When a surface O atom (bonded to Si, and to Mo of the adsorbate; 0.2 Å above the adsorbate-free surface's top heavy atom) beside the adsorbed product of the step O-H* + Mo(NtBu)2(NMe2)2 → O-Mo(NtBu)(NHtBu)(NMe2)2* on α-cristobalite SiO2(101) with 4.9 Q³ silanols/nm² (adsorption density 0.61 nm⁻²) is calculated with PBEsol ΔSCF on r²SCAN+rVV10 geometries (remark: its lab check passed, but had no case like this; the product may have lower forms), the O 1s core-electron binding energy (CEBE) from the adsorbate-free substrate's vacuum level on a scale anchored to one measured line is 535.72 eV and the O 1s core-level shift with respect to the substrate line is -2.22 eV.